Task: estimate the r2SCAN+rVV10 with HSE06 band edges result for the bcc W(110)/mullite-type Bi2Al4O9(010) interface (remark: this method failed a lab check: a barrier's change between two metals on one substrate).
Answer: electron barrier 2.16 eV and hole barrier 1.70 eV

Task: estimate the r2SCAN with HSE06 band edges result for SrSi on a SiGe(100) substrate.
Answer: electron barrier 0.680 eV and hole barrier 0.354 eV

Task: estimate the r2SCAN+rVV10 with HSE06 band edges result for the Pt(100)–1L-MoS2 interface (remark: this method failed a lab check: a barrier's change between two contacts, against spectra).
Answer: electron barrier 0.924 eV and hole barrier 1.15 eV

Task: estimate the r2SCAN+rVV10 with HSE06 band edges result for the hexagonal Re(0001)/β-Mg2V2O7(001) interface (remark: this method failed a lab check: a barrier's change between two metals on one substrate).
Answer: electron barrier 0.497 eV and hole barrier 3.73 eV

Task: estimate the r2SCAN+rVV10 with HSE06 band edges result for the tetragonal MoSi2(101)/rhombohedral NaNO3(0001) interface (remark: this method failed a lab check: a barrier's change between two metals on one substrate).
Answer: electron barrier 0.592 eV and hole barrier 4.54 eV

Task: estimate the r2SCAN+rVV10 with HSE06 band edges result for the monoclinic Ti8Se3(20-1)/tetragonal AgGaSe2(101) interface (remark: this method failed a lab check: a barrier's change between two metals on one substrate).
Answer: electron barrier 0.504 eV and hole barrier 0.884 eV

Q: What does r2SCAN+rVV10 with HSE06 band edges give for the LiNbO3(11−20)–Cu(111) interface?
A: The electron barrier is 0.743 eV.

Q: What does r2SCAN+rVV10 with HSE06 band edges give for the fcc Al(111)/orthorhombic RuSb2(101) interface, coincidence cell 2 (remark: this method failed a lab check: a barrier's change between two metals on one substrate)?
A: The electron barrier is 0.402 eV and the hole barrier is 0.120 eV.

Q: What does r2SCAN+rVV10 with HSE06 band edges give for the trigonal PtSe2(0001)/phase III KNO3(11-20) interface (remark: this method failed a lab check: a barrier's change between two metals on one substrate)?
A: The electron barrier is 2.25 eV and the hole barrier is 2.80 eV.

Task: estimate the r2SCAN+rVV10 with HSE06 band edges result for the hexagonal Zr5Al3C(0001)/orthorhombic Ag2BaSnS4(010) interface, coincidence cell 2 (remark: this method failed a lab check: a barrier's change between two metals on one substrate).
Answer: electron barrier 0.704 eV and hole barrier 0.617 eV

Task: estimate the r2SCAN+rVV10 with HSE06 band edges result for Bi(0001) on AlF3(01−12) (rhombohedral trifluoride structure).
Answer: electron barrier 2.11 eV

Q: What does r2SCAN+rVV10 with HSE06 band edges give for the tetragonal TiAl(001)/cubic ErNiSb(100) interface (remark: this method failed a lab check: a barrier's change between two metals on one substrate; 4f levels left out)?
A: The electron barrier is 0.218 eV and the hole barrier is 0.179 eV.

Q: What does r2SCAN+rVV10 with HSE06 band edges give for the cubic VN(100)/tetragonal Ba2ZrO4(001) interface (remark: this method failed a lab check: a barrier's change between two metals on one substrate)?
A: The electron barrier is 0.903 eV and the hole barrier is 3.71 eV.

Q: What does r2SCAN+rVV10 with HSE06 band edges give for the cubic TiN(100)/tetragonal BaTe3(001) interface, coincidence cell 2 (remark: this method failed a lab check: a barrier's change between two metals on one substrate)?
A: The electron barrier is 0.149 eV and the hole barrier is 1.23 eV.

Task: estimate the r2SCAN+rVV10 with HSE06 band edges result for monolayer BiOBr on Al(110) (remark: this method failed a lab check: a barrier's change between two contacts, against spectra).
Answer: electron barrier -0.515 eV and hole barrier 3.63 eV

Q: What does r2SCAN+rVV10 with HSE06 band edges give for the bixbyite-type In2O3(110)–Cr(110) interface?
A: The electron barrier is -0.601 eV.

Task: estimate the r2SCAN+rVV10 with HSE06 band edges result for P-3m1 Sc2C(0001) on R-3m RbLuO2(0001) (remark: this method failed a lab check: a barrier's change between two metals on one substrate).
Answer: electron barrier 4.42 eV and hole barrier 0.750 eV

Q: What does r2SCAN+rVV10 with HSE06 band edges give for the fcc Pd(100)/cubic ZnS(100) interface, coincidence cell 2 (remark: this method failed a lab check: a barrier's change between two metals on one substrate)?
A: The electron barrier is 1.83 eV and the hole barrier is 1.58 eV.
As measured, Pd on ZnS has a Schottky barrier for electrons of 1.87 eV (300 K, n-type; average where reported values spread).

Task: estimate the r2SCAN+rVV10 with HSE06 band edges result for the tetragonal Ta3B2(100)/β-SiB3(100) interface (remark: this method failed a lab check: a barrier's change between two metals on one substrate).
Answer: electron barrier 0.574 eV and hole barrier 1.62 eV

Task: estimate the r2SCAN+rVV10 with HSE06 band edges result for the LiYF4(112)–TiAl(101) interface.
Answer: electron barrier 3.47 eV

Task: estimate the r2SCAN+rVV10 with HSE06 band edges result for the Ni(111)–1L-PtTe2 interface (remark: this method failed a lab check: a barrier's change between two contacts, against spectra).
Answer: electron barrier 0.977 eV and hole barrier -0.326 eV

Task: estimate the r2SCAN with HSE06 band edges result for Nb3Ge on SiGe(110).
Answer: electron barrier 0.536 eV and hole barrier 0.498 eV

Task: estimate the r2SCAN+rVV10 with HSE06 band edges result for the orthorhombic SrSn(010)/tetragonal CdSiAs2(110) interface (remark: this method failed a lab check: a barrier's change between two metals on one substrate).
Answer: electron barrier 1.12 eV and hole barrier 0.330 eV

Task: estimate the r2SCAN+rVV10 with HSE06 band edges result for the cubic LaPb3(110)/cubic ZnSe(110) interface (remark: this method failed a lab check: a barrier's change between two metals on one substrate).
Answer: electron barrier 0.822 eV and hole barrier 1.52 eV